First-principles data

Crystal & Space group & System & measured & Functional & Remark & Result \\
\hline
NiZnTi₂O₆ & No. 146 & uniaxial [1-100] strain of -2% & - & DFT-PBEsol & - & average Poisson strain 0.713 % \\
CdZnSeTe & Pmm2 & - & - & DFT (LDA) & - & ΔH_f -0.29 eV/atom \\
PdPt₃ & No. 221 & - & - & DFT-PBEsol & - & ΔH_f -0.03 eV/atom \\
zincite (ZnO) & - & - & band gap 3.2 eV (wurtzite) & PBEsol0 & - & calculated E_g^dir 3.108 eV \\
Ga₃B₂P₃Sb₂ & No. 160 & 2 GPa & - & DFT (r2SCAN) & doubtful: the k-mesh, or the interpolation on it, may be too coarse & density of states N(E) averaged over approximately E_F ± 0.2 eV 0.102 states/eV per atom \\
CaBaHfZrO₆ & No. 6 & +3% strain along [100], no Poisson relaxation & - & HSE06@PBE & - & calculated E_g^dir 5.553 eV \\
YFe₂B₂ & No. 139 & biaxially strained by -4.5% in the (100) plane, cell otherwise fixed & - & MACE-MPA-0 (machine-learned potential) & - & total energy per atom referenced to zero strain 54.17 meV per atom; average in-plane stress (σ_xx + σ_yy)/2 (tensile > 0) -14.46 GPa \\
Mn₃NiN & No. 115 & biaxially strained by +2.4% in the (001) plane, cell otherwise fixed & - & DFT-PBEsol & - & density of states N(E) averaged over approximately E_F ± 0.4 eV 0.859 states/eV per atom; maximum spin magnetic moment on a single atom 2.754 μ_B; total energy per atom referenced to zero strain 14.12 meV per atom; average in-plane stress (σ_xx + σ_yy)/2 (tensile > 0) 8.790 GPa \\